CuAu2NbTeSe3 (Cm), temperature: 600, bands: hse06, carriers: electrons, doping: 19 | AMSET without the carriers' screening of phonons (r2SCAN's bands fitted to HSE06's, with spin-orbit coupling) | mobility of electrons at 600 K by AMSET 23 cm²/(V s) | mobility of electrons at 600 K by AMSET along the second-best axis 20 cm²/(V s) | share of polar phonons in the pure crystal's scattering of electrons at 600 K 76 % | rate at which polar phonons scatter electrons in the pure crystal at 600 K 44.9 per ps | mobility with 10¹⁹ electrons per cm³ at 600 K by AMSET 15 cm²/(V s) | conductivity with 10¹⁹ electrons per cm³ at 600 K by AMSET 24 S/cm
KHf2SbS6 (C2/m), temperature: 600, bands: hse06, carriers: electrons, doping: 21 | AMSET (r2SCAN's bands fitted to HSE06's, with spin-orbit coupling) | mobility of electrons at 600 K by AMSET 1 cm²/(V s) | mobility of electrons at 600 K by AMSET along the second-best axis 2 cm²/(V s) | share of polar phonons in the pure crystal's scattering of electrons at 600 K 97 % | rate at which polar phonons scatter electrons in the pure crystal at 600 K 646.7 per ps | mobility with 10²¹ electrons per cm³ at 600 K by AMSET 5 cm²/(V s) | conductivity with 10²¹ electrons per cm³ at 600 K by AMSET 791 S/cm
barium platinum telluride (Ba2PtTe) (Fm-3m), temperature: 600, bands: hse06, carriers: electrons, doping: 19 | AMSET without the carriers' screening of phonons (r2SCAN's bands fitted to HSE06's, with spin-orbit coupling) | mobility of electrons at 600 K by AMSET 43 cm²/(V s) | mobility of electrons at 600 K by AMSET along the second-best axis 43 cm²/(V s) | share of polar phonons in the pure crystal's scattering of electrons at 600 K 97 % | rate at which polar phonons scatter electrons in the pure crystal at 600 K 197.2 per ps | mobility with 10¹⁹ electrons per cm³ at 600 K by AMSET 42 cm²/(V s) | conductivity with 10¹⁹ electrons per cm³ at 600 K by AMSET 68 S/cm
ordered Cs0.5Na0.5SnSb (R3m) | AMSET without the carriers' screening of phonons (r2SCAN's bands fitted to HSE06's, with spin-orbit coupling) | mobility of electrons at 600 K by AMSET 92 cm²/(V s) | peak power factor with electrons at 600 K by AMSET 38.6 μW/(cm K²) | Seebeck coefficient with 10¹⁹ electrons per cm³ at 600 K by AMSET -374 μV/K | peak figure of merit with electrons at 600 K for an assumed lattice 1.25 | mobility of electrons at 600 K by AMSET along the second-best axis 111 cm²/(V s) | rate at which polar phonons scatter electrons in the pure crystal at 600 K 55.2 per ps